Computed values

ZnAlSbTe (space group R3m)
functional: the study of doping limits (r2SCAN, against HSE06's band edges)
lesser of the p-type doping limit above E_V and the n-type doping limit below E_C: 0.02 eV